DFT results

PBEsol predicts that NaLiCoSnO4 [P2/m] (remark: doubtful: the cell and its end members may not have kept one structure) has an energy of mixing from Na2CoSnO4 and Li2CoSnO4 in the P2/m structure of 30.80 meV/atom.